GGA-PBEsol gives STe2Zn3 in P3m1 an isotropic shear modulus μ (Hill approximation) of 24.79 GPa, an E_Hill of 64.78 GPa, a C11 of 89.37 GPa, a C12 of 40.95 GPa and a C13 of 32.62 GPa.

GGA-PBEsol gives AgAuCs2S2 in P-6m2 an isotropic shear modulus μ (Hill approximation) of 14.11 GPa, an E_Hill of 37.81 GPa, a C11 of 74.10 GPa, a C12 of 55.95 GPa, a C13 of 16.27 GPa and a C33 of 51.94 GPa.

SevenNet-0 (machine-learned potential) gives Ca2Ni11PdV2 in I4/mmm an isotropic shear modulus μ (Hill approximation) of 36.06 GPa, an E_Hill of 99.15 GPa, a C11 of 181.0 GPa, a C12 of 76.84 GPa, a C13 of 126.3 GPa and a C33 of 192.4 GPa.

PET-OMAD-S+D3(BJ) (machine-learned potential) gives HgTe4Zn3 in I-42m an isotropic shear modulus μ (Hill approximation) of 19.27 GPa, an E_Hill of 51.38 GPa, a C11 of 66.85 GPa, a C12 of 43.56 GPa, a C13 of 43.69 GPa and a C33 of 65.84 GPa.